First-principles data

| Crystal | Symmetry | Case | Method | Remark | Result |
|---|---|---|---|---|---|
| RhAuO2 | P63/mmc, No. 194 | - | r²SCAN | without LO-TO splitting | highest zone-center phonon frequency 645 cm-1 |
| WTa5 | P-1, No. 2 | - | GGA-PBEsol | - | lattice constant a 3.236 Å; lattice constant b 5.415 Å; lattice constant c 6.532 Å; density 17.44 g/cm³; mean distance to the nearest neighbour 2.786 Å; mean distance from W to its 8 nearest neighbours 2.783 Å |
| TlScK2I6 | R3, No. 146 | - | PET-OMAD-S (machine-learned potential) | - | formation energy -1.33 eV/atom |
| Pd3Ru | Pm-3m, No. 221 | - | PET-OMat-S (machine-learned potential) | - | lowest optical phonon at the zone centre (negative if imaginary) 141.9 cm⁻¹ |
| Zr2Te3SeCl4 | Cm | +3% shear strain between [100] and [010] | PET-MAD-S 1.6 (machine-learned potential) | - | lowest optical phonon at the zone centre (negative if imaginary) 43.21 cm⁻¹ |
| SrMgAg2Si2 | P-3m1 | - | HSE06 | - | volume 20.8 Å³/atom |
| α-PbO2-type GeO2 | - | sheared by +3.6% between the [001] and [010] axes | PET-OMAD-S (machine-learned potential) | - | energy relative to the unstrained cell 4.621 meV/atom; shear stress 4.462 GPa |
| TiCu4S4 | I-42m, No. 121 | - | HSE06 | - | computed smallest direct gap 2.741 eV |